Calculated properties

| Crystal | Symmetry | Case | Method | Remark | Result |
|---|---|---|---|---|---|
| In₅GaP₃As₃ | Pm, monoclinic | neutral Ga interstitial, 24 atoms per supercell, pure elements as reference | LDA | doubtful: it includes the strain energy of another functional's geometry | defect formation energy 1.88 eV |
| La₆Sc₃Pd₂Ir₁₀Sb₉ | P2, monoclinic | well-separated dopants | PET-OMat-S (machine-learned potential) | - | pair binding energy (negative = bound) 0.093 eV |
| Y2ZnIn | Fm-3m | (110) surface, 7.7 Å film | TM | doubtful: it includes the strain energy of another functional's geometry | surface energy σ 1.24 J/m² |
| GdVO₄ | I4₁/amd, tetragonal | Ti at the Gd position, substituted fraction x = 1/6 | HSE06 | - | calculated HOMO-LUMO gap 2.245 eV; net μ_spin per cell 36 Bohr magnetons; max. atomic spin moment m_s 6.842 Bohr magnetons |
| YZrZn₂ | P4/mmm, tetragonal | - | LDA | doubtful: it includes the strain energy of another functional's geometry | ΔE_f -0.29 eV per atom |
| ordered AlP₀.₆Sb₀.₄(100) | Imm2, orthorhombic | 8.1 Å thick film | PBEsol | - | conduction band minimum below the vacuum level 4.32 eV |
| Pb₂CdS₂Se(010) | P1, triclinic | 8.4 Å thick film | r2SCAN | - | surface energy σ 0.28 J/m² |
| MoPt3Ni3 | P63/m | (0001) surface, 8.6 Å film | EAM (force field) | - | surface energy σ 2.20 J/m² |
| LuCd₈S₉ | Cm, monoclinic | dopants on nearby sites | MS1 | doubtful: it includes the strain energy of another functional's geometry | pair binding energy (negative = bound) 0.426 eV |
| LaAu₂ | - | slab model of the (110) surface, thickness ~8 Å, Ag replacing the outermost Au atoms | HSE06 | - | work function 3.21 eV |
| Pt₃Au | Cmmm, orthorhombic | Ag at the Au position, substituted fraction x = 1/8 | PBEsol | - | average DOS within approximately ±0.4 eV of the Fermi level 1.132 states/eV per atom |
| Ti₂TaMn₃(110) | P4/mmm, tetragonal | 4.2 Å thick film | r2SCAN | doubtful: a missing or small moment may come from starting with too little spin, or none | average DOS within approximately ±0.2 eV of the Fermi level 1.148 states/eV per atom |